First-principles data

Compound & Symmetry & Theory & Lowest Γ-point phonon frequency excluding acoustic modes (imaginary reported as negative) [cm⁻¹] \\
\hline
ReRuFeAl & F-43m & MACE-MPA-0 (machine-learned potential) & 116.4 \\
La2Rh4PtBi3 & P-4m2 & PBEsol & 38.18 \\
cubic TlY$_{3}$ & Pm$\bar{3}$m & HISS & 78.86 \\
tetragonal AlPd$_{8}$ & I4/mmm & MACE-MPA-0 (machine-learned potential) & 91.86 \\